Simulation summary

a-InGaZnO4 at a low density of 5.53 g/cm³, O atom (bonded to 3 In and 1 Zn; 3.28 Å from the defect) at an O vacancy (charge +2; the missing O was bonded to 2 Ga and 3 Zn; nearest metals Zn at 2.1 Å, Ga at 2.2 Å, Zn at 2.4 Å, Zn at 2.4 Å and Ga at 2.8 Å) | DFT (r2SCAN) (remark: not checked against measurements; a learned potential made the glass; includes a lasting rearrangement of the glass; without the cell's charged background, about 0.2 eV higher per unit of positive charge; with the core hole its sign may differ) | initial-state O 1s binding energy relative to the average for oxygen in the defect-free film: 0.14 eV | initial-state O 1s core-level binding energy shift relative to the same atom in the defect-free structure: 0.06 eV
non-crystalline In-Ga oxide of metal composition In:Ga = 2:1, In atom (with a share of the trapped electrons; neighbours O at 2.19, 2.25, 2.27, 2.31 and 2.34 Å; nearest metal In at 2.97 Å; 4.12 Å from the defect) at interstitial H (charge -1; as a hydroxyl; nearest metals In at 2.4 Å, In at 2.6 Å, In at 2.7 Å, In at 2.8 Å and Ga at 3.1 Å) | LAK on r2SCAN geometries (remark: such values missed their lab check, which had only other elements; a learned potential made the glass; metals trap two of the electrons, and in HSE06 such forms are almost never as stable as charge +1; the sign means little, as η is near 1) | C_Q(¹¹⁵In): 163 MHz | electric field gradient asymmetry parameter: 0.93